DFT results

Within GGA-PBEsol, Sc3RuIr2Al3 [P-62m] is found to have an enthalpy of formation of -0.8 eV atom⁻¹.